Crystal & Symmetry & Functional & Calculated band gap [eV] \\
\hline
orthorhombic BaSrAu4 & Immm & HSE12s & 0.00 \\